Simulation summary

## GdRu4Sn6 (I-42m), (100) surface, 10.2 Å film
PBEsol results
net magnetization: 0.7 μ_B/atom

## monoclinic VTeI (No. 11)
PBEsol+SOC results
net magnetization: 0.7 μ_B/atom

## tetragonal KMnTe2(1 0 0) slab (No. 119), 10.7 Å thick film
HSE06 results
net magnetization: 1.0 μ_B/atom

## NpCu2Ge2 (I4/mmm), (100) surface, 4.0 Å film
r2SCAN results
net magnetization: 0.8 μ_B/atom

## hexagonal ScMnGe(10-10) slab (No. 189), 16.9 Å thick film
r2SCAN results
net magnetization: 1.2 μ_B/atom

## orthorhombic ZrFe2Al (No. 71)
PBEsol results
net magnetization: 0.2 μ_B/atom

## orthorhombic CrAlSe3 (No. 36), 2D sheet, layer count 1
HSE06 results
net magnetization: 0.6 μ_B/atom

## CrTiHfN3 (P3m1), (11-20) surface, 4.6 Å film
HSE06 results
remark: not the ground state; doubtful: the cells may be in different spin or electronic states, so their differences needn't come from the stated change
net magnetization: 0.7 μ_B/atom

## PrCu2P2 (P4/nmm)
PBEsol results
net magnetization: 0.4 μ_B/atom

## tetragonal Mo2CrPdN (No. 123)
OFR2 results
net magnetization: 0.2 μ_B/atom

## triclinic Ba6FeCoC8 (No. 2)
PBEsol results
net magnetization: 0.1 μ_B/atom

## cubic V4AlSe8(0 0 1) slab (No. 216), 15.1 Å thick film
HSE06 results
net magnetization: 0.5 μ_B/atom

## VPtSSe3 (Cm)
rVV10 results
net magnetization: 0.2 μ_B/atom

## HfRhCoGa (F-43m), (110) surface, 8.6 Å film
MS0 results
net magnetization: 0.3 μ_B/atom

## tetragonal ErFe2Si2 (No. 139)
PBEsol+SOC results
net magnetization: 0.6 μ_B/atom

## SrMnSb2 (P4/nmm), (101) surface, 4.1 Å film
HSEsol results
remark: not the ground state
net magnetization: 1.2 μ_B/atom

## RuCo3 (P-6m2), (11-20) surface, 7.7 Å film
LDA results
net magnetization: 1.2 μ_B/atom

## tetragonal CoPd4Al5(1 0 1) slab (No. 123), 11.6 Å thick film
HSE12s results
net magnetization: 0.2 μ_B/atom

## tetragonal RhNi4(1 1 0) slab (No. 139), 3.6 Å thick film
HSE12s results
remark: doubtful: the run may have ended in a false, metastable or unconverged electronic or spin state
net magnetization: 1.2 μ_B/atom

## orthorhombic Ca3CrN3(0 0 1) slab (No. 63), 7.5 Å thick film
HSE06 results
net magnetization: 0.1 μ_B/atom

## tetragonal Ta5Fe(1 0 1) slab (No. 123), 6.0 Å thick film
r2SCAN results
net magnetization: 0.3 μ_B/atom

## tetragonal SrMnRhGe2(1 0 0) slab (No. 119), 6.2 Å thick film
r2SCAN results
net magnetization: 0.7 μ_B/atom

## trigonal Co3SiGe2 (No. 164)
LDA results
net magnetization: 0.3 μ_B/atom

## trigonal CsCrVCl6(11-20) slab (No. 149), 6.2 Å thick film
HSE06 results
net magnetization: 0.7 μ_B/atom

## tetragonal Sc5MnCu4 (No. 123)
BEEF-vdW results
net magnetization: 0.3 μ_B/atom

## PbFCl-type NdSF(1 0 0) slab, 3.9 Å thick film
HSE06 results
net magnetization: 1.0 μ_B/atom

## η-manganese(II) nitride(1 1 0) slab, 4.0 Å thick film
HSE06 results
remark: not the ground state
net magnetization: 2.6 μ_B/atom

## MnRh2Al (Fm-3m), (110) surface, 6.3 Å film
r2SCAN+rVV10 results
net magnetization: 1.1 μ_B/atom

## orthorhombic Cr3CAs(1 1 0) slab (No. 63), 8.4 Å thick film
HSE06 results
remark: not the ground state
net magnetization: 1.7 μ_B/atom

## tetragonal Pu2Rh2In(1 0 0) slab (No. 127), 3.7 Å thick film
PBEsol results
net magnetization: 2.1 μ_B/atom

## Sr2CuWO6 (I4/m), (100) surface, 10.7 Å film
r2SCAN results
net magnetization: 0.1 μ_B/atom

## trigonal Fe2Ga2S5 (No. 164), 2D sheet, 2 monolayers
r2SCAN results
remark: not the ground state
net magnetization: 0.9 μ_B/atom